compound & symmetry & system & experiment & theory & remark & surface energy σ [J/m2] \\
\hline
BaSi2P2ON6 & Pmn21 & (100) surface & - & r²SCAN & - & 1.51 \\
PaOs$_{3}$B & Pm$\bar{3}$m, #221 & (111) surface & - & r²SCAN & - & 2.54 \\
Ca3Au & Pnma & (010) surface & - & GGA-PBE & - & 0.49 \\
BaSrPdAg & Pmmn, #59 & (001) surface & - & r²SCAN & - & 0.26 \\
MoSi2-type Zr$_{2}$Pd & - & (110) surface & - & r2SCAN+rVV10 & - & 2.07 \\
LaIrZnGeSb & P4/nmm, #129 & (001) surface, another cut & - & r²SCAN & - & 1.04 \\
LaSbS & I4/mmm & (112) surface & - & r2SCAN+rVV10 & - & 0.73 \\
Ac$_{2}$RuAl & Pmmn, #59 & (001) surface & - & r2SCAN+rVV10 & - & 0.65 \\
SrPt2Sb2 & P4/nmm & (100) surface & - & r²SCAN & - & 0.60 \\
AlB2-type BaGa$_{2}$ & P6/mmm, #191 & (10$\bar{1}$0) surface & - & GGA-PBE & - & 0.76 \\
rock-salt columbium carbide & - & (100) surface & NbC (Fm-3m): mean surface energy 2.35 J/m² & r2SCAN+rVV10 & - & 1.86 \\
perovskite KMgF3 & Pm-3m & (210) surface & - & r²SCAN & - & 0.88 \\
CoBe & Pm$\bar{3}$m, #221 & (100) surface & - & GGA-PBE & - & 2.57 \\
rock-salt LaS & Fm-3m & (100) surface & - & r2SCAN+rVV10 & - & 0.80 \\
ZrAlSb & P4/nmm, #129 & (001) surface & - & r²SCAN & - & 0.43 \\
Pt$_{5}$SiSb$_{2}$ & I4/mcm, #140 & (321) surface & - & r²SCAN & perhaps lowered by a distortion & 0.33 \\
rocksaline MgWN$_{2}$ & - & (10$\bar{1}$1) surface & - & r²SCAN & may be polar & 3.08 \\
Pd$_{6}$P & I4/mmm, #139 & (112) surface & - & r²SCAN & - & 1.54 \\
LiBaN & P6$_{3}$/mmc, #194 & (10$\bar{1}$1) surface, another cut & - & GGA-PBE & perhaps lowered by a distortion & 0.11 \\
WMo$_{7}$N$_{12}$ & C2, #5 & (023) surface & - & r²SCAN & - & 2.38 \\
C15 LaRh2 & Fd-3m & (111) surface, another cut & - & r²SCAN & - & 1.61 \\
Ba2AuAl & Amm2 & (001) surface & - & r²SCAN & - & 0.36 \\
HfZr$_{2}$ & Cm, #8 & (11$\bar{2}$) surface & - & r²SCAN & - & 1.95 \\
Ta$_{2}$Se & P4/nmm, #129 & (001) surface & - & GGA-PBE & - & 0.02 \\
CsLa2H2S2 & R-3m & (01-15) surface & - & r²SCAN & - & 0.40 \\
Zr2TlN MAX phase (0001) surface & - & - & - & r2SCAN+rVV10 & - & 1.95 \\
LaNiGe & P4/nmm, #129 & (001) surface, no spin & - & r²SCAN & - & 0.44 \\
YMgNi & Cmcm & (111) surface, no spin & - & GGA-PBE & - & 0.99 \\
titanium diphosphide & Pnma, #62 & (210) surface, another cut & - & r²SCAN & - & 1.12 \\
β-cadmium dihydroxide & - & (0001) surface & - & r2SCAN+rVV10 & - & 0.31 \\
YTeBr & Pmmn, #59 & (001) surface & - & r2SCAN+D4 & - & 0.08 \\
Pd$_{8}$P & P4/nmm, #129 & (112) surface & - & r²SCAN & - & 1.62 \\